DFT results

Crystal; System; Theory; Remark; Desorption energy [eV]
β2 phase of the otherwise clean InAs(001)-(2×4) surface; reaction C2H5* → C2H5(g) (desorption of a radical) at a surface In atom at the trench's edge, nothing adsorbed on one neighboring As, simulation cell of 2.96 nm²; rev-vdW-DF2//r2SCAN+rVV10; not checked against measurements; 1.12
otherwise H-covered 3C-SiC(001)-2×1; reaction SiH3* → SiH3(g) (desorption of a radical) at a surface Si atom, a neighbouring Si bears H, 1.52 nm² cell; RPBE//r2SCAN+rVV10; not checked against measurements; 2.47
otherwise clean (110)-oriented InP surface; reaction Cl* → Cl(g) (desorption of a radical) at a surface In atom, nothing adsorbed on one neighboring P, simulation cell of 1.47 nm²; RPBE//r2SCAN+rVV10; not checked against measurements; 2.06
H-passivated AlN(000-1); reaction H* → H(g) (desorption of a radical) at a surface N atom, 75% H coverage of the top-layer atoms, lateral cell area 1.00 nm²; HSE06-D3(BJ)//r2SCAN+rVV10; not checked against measurements; 4.85